r²SCAN+rVV10 predicts that the etch step (*Si)2(*SiH)SiH + HF(g) + HF(g) → (*Si)2(*SiH)SiF + HF(g) + H2(g) (HF replacing H, with a second HF as the proton's relay) on silicon (100)-(2×1) with a single hydrogen on each dimer atom (simulation cell with a 1.18 nm² cross-section parallel to the surface) (remark: not checked against measurements) has a total binding energy of the two co-adsorbed molecules before reaction (negative if bound) of -0.58 eV, a ΔE (separated reactants → separated products) of -1.02 eV, a reaction energy before product desorption, relative to the separated reactants of -1.45 eV and an energy required to desorb both product molecules into the gas phase of 0.42 eV.

rev-vdW-DF2//r²SCAN+rVV10 gives the etch step (*O)Si(OH)3 + H2O(g) + H2O(g) → *OH + H2O(g) + Si(OH)4(g) (H2O breaking the last Si-O back bond, with a second H2O as the proton's relay; once the site has reacted with 2 H2O) on α-cristobalite SiO2(101) with 4.9 single silanols per nm² (1.63 nm² cell) (remark: not checked against measurements) a total binding energy of the two co-adsorbed molecules before reaction (negative if bound) of -1.43 eV, a ΔE (separated reactants → separated products) of 0.65 eV, an energy of the separated products relative to the separated reactants, at the most favourable site found of 0.58 eV, a reaction energy before product desorption, relative to the separated reactants of -1.12 eV and an energy required to desorb both product molecules into the gas phase of 1.77 eV.

HSE06-D3(BJ)//r²SCAN+rVV10 predicts that the reaction N-InMe2* + NH3 + NH3 → N-InMe(NH2)* + CH4 + NH3 (co-reactant's ligand exchange; following N-H* + InMe3 → N-InMe2* + CH4; the grafted In is bonded to one N and two NH2 of the surface) on β-Si3N4(0001), surface coverage 6.0 NH2 nm⁻² and 6.0 NH nm⁻² (cell cross-section 1.50 nm² parallel to the surface) (remark: not checked against measurements) has an adsorption energy of both molecules together, before reaction, negative if bound of -0.80 eV, an energy of the separated products relative to the separated reactants of -0.49 eV, a best-site reaction energy including product desorption, from separated reactants to separated products (best of the sites found) of -0.63 eV, a reaction energy ΔE, separated reactants → adsorbed products (before desorption) of -1.18 eV and an energy change on desorption of both gaseous reaction products of 0.68 eV.